First-principles data

| crystal | symmetry | case | method | remark | ²⁷Al Fermi contact coupling A_iso [MHz] | ²⁷Al dipolar hyperfine coupling b (A∥ = a_iso + 2b) [MHz] |
|---|---|---|---|---|---|---|
| wurtzite aluminum nitride | P63mc | hafnium-oxygen pair (Hf_Al–O_N), charge +1, spin 1/2, about C1 symmetry, nucleus: Al with 4 N at 1.88 to 1.90 Å, 5.28 Å from the atom with the most spin | HSE06 | the isotropic part lacks core polarization | 27.5 | 1.47 |
| α-alumina | R-3c | cobalt-for-aluminum substitution, charge -1, spin 3/2, about C3 symmetry, nucleus: Al with 6 O at 1.89 to 1.93 Å, 2.7 Å from the atom with the most spin | DD-PBE0 on HSE06 geometries | the isotropic part lacks core polarization | -0.24 | 0.95 |